Calculations on SbVS4 (P2/m) with r²SCAN+D3(BJ) yield a density of states within about 0.2 eV of the Fermi level of 0.380 states/eV per atom.

With r²SCAN, we obtain for Sc2PAs (R-3m) a density of states within about 0.2 eV of the Fermi level of 0.111 states/eV per atom.